Calculated properties

We ran r²SCAN on tetragonal CdMoTeO$_6$ [P-42$_1$m] and found that its cohesive energy is 4.52 eV/atom.

We ran PBE0 on monoclinic Ga$_2$S$_3$ [Cc] and found that its ΔE$_f$ is -0.80 eV/atom. Experimentally, Ga2S3 (Cc) has a formation enthalpy of -122.8 kcal/mol (298 K).